Computed values

oxygen-vacancy–chlorine complex near the interface of an amorphous ZrO2 film on amorphous Al2O3, in the amorphous Al2O3, 0.1 Å away from interface 1 by HISS (remark: one site in one model; shallow levels aren't counted) => lowest-formation-energy charge state with the Fermi level at the valence band edge of amorphous ZrO2 1 e, stable charge state at the CBM of amorphous ZrO2 -1 e